DFT results

Formula & Space group & Case & Method & Remark & Result \\
\hline
monoclinic HfO2 & - & tantalum at the hafnium position complexed with lanthanum at the hafnium position, charge +1, spin 1/2, about C1 symmetry, nucleus: Hf with 7 O at 2.00 to 2.42 Å, 2.09 Å from the atom with the most spin & HSE06 hybrid DFT & - & atomic spin population (Voronoi partitioning) -0.014 electrons; Ns↑ − Ns↓ in the atom's PAW sphere -0.001 electrons; integrated d spin density inside the atomic PAW sphere -0.014 electrons \\
ordered Hf0.5Zr0.5O2 & No. 7 & hydrogen interstitial complexed with scandium at the hafnium position, polar orthorhombic phase, Hf and Zr in alternate (001) planes, charge -1, spin 1/2, about C1 symmetry, nucleus: Zr with 7 O at 2.05 to 2.25 Å, 3.54 Å from the atom with the most spin & PBEsol on HSE06 geometries & this charge is never the stable one & atomic spin population (Voronoi partitioning) 0.025 electrons \\
4H-SiC & No. 186 & fluorine at the carbon position complexed with beryllium at the silicon position, 4H polytype, charge 0, spin 1/2, on the hexagonal site of Si and the quasi-cubic site of C, about C1 symmetry, nucleus: Si with 4 C at 1.87 to 1.89 Å, 2.92 Å from the atom with the most spin & PBEsol on HSE06 geometries & this charge is never the stable one & atomic spin population (Voronoi partitioning) 0.027 electrons \\
diamond cubic Si & Fd-3m & As on Si's site next to Se on Si's site, charge 0, spin 1/2, about C3v symmetry, nucleus: Si with 3 Si at 2.33 to 2.34 Å and 1 Se at 2.41 Å, with the most spin, mean of 3 alike & DD-PBE0 on HSE06 geometries & probably depends on the cell's size & atomic spin population (Voronoi partitioning) 0.099 electrons \\
monoclinic ZrO2 & - & magnesium at the zirconium position complexed with hafnium at the zirconium position, charge -1, spin 1/2, about C1 symmetry, nucleus: Hf with 7 O at 2.05 to 2.23 Å, part of the defect, 2.23 Å from the atom with the most spin & DD-PBE0 on HSE06 geometries & this charge is never the stable one & atomic spin population (Voronoi partitioning) -0.012 electrons \\